rev-vdW-DF2 run on Ni/Si-terminated NiSi(111) with H at the transition state for inward diffusion, axes b < a < c, the most weakly bound atom of an adsorbed layer of 10.4 H atoms/nm² (8 per cell), with the others left on the surface, between its most stable site up to 2.15 Å deep and that 2.15 to 4.3 Å deep finished: largest shift in a host atom's position caused by all hydrogen atoms in the cell = 0.50 Å, total host strain energy E_strain from all H atoms in the cell = 1.11 eV
rev-vdW-DF2 run on reaction Ir(acac)* + O* → Ir(CH3C(O)CC(CH3)O)* + OH* on Ir(211), acac: acetylacetonate (remark: this method puts whole depositions too far uphill) finished: reaction energy with each species adsorbed separately = -0.06 eV
RPBE ΔSCF on r2SCAN+rVV10 geometries run on adsorbate-free Ru (0001) facet, surface Ru atom (bonded to 9 Ru, and to C of the adsorbate; level with the adsorbate-free surface's top heavy atom) beside the adsorbed product of the step aniline → NHPh* + H* (aniline dissociates at a bond to H), coverage 0.99 per nm² (remark: its lab check passed, but had no case like this; the product may have lower forms) finished: Ru 3d5/2 binding energy (referenced to the Fermi level, calibrated to one measured line) = 279.75 eV, XPS chemical shift of Ru 3d5/2 from the substrate component = -0.24 eV
r2SCAN+rVV10 run on bulk crystalline Ga2O3 (C2/m), etch reaction 1/2 Ga2O3(s) + 3 Hhfac(g) → Ga(hfac)3(g) + 1.5 H2O(g) finished: overall reaction energy, normalised to the number of atoms removed = -0.39 eV